First-principles data

| compound | symmetry | system | theory | result |
|---|---|---|---|---|
| alpha-tin monosulfide | - | -1.5% (001) biaxial strain | LDA | ΔE vs. the undeformed cell 2.033 meV/atom; average in-plane normal stress (+ tensile, − compressive) -0.958 GPa |
| AuGeAs2 | C2/m | - | PBEsol | V/N 19.5 A^3/atom |
| orthorhombic VMoIrRh | Pmmm | - | HSEsol | electronic density of states near the Fermi level (within about 0.2 eV) 0.643 states/eV per atom; Fermi velocity averaged over the Fermi surface 6.251 10⁵ m/s |
| orthorhombic Li₂BaSnTe₂Se₂ | Fmm2 | using the Li₂SrSnTe₂Se₂ cell parameters | r2SCAN | ε(0) 10.4 |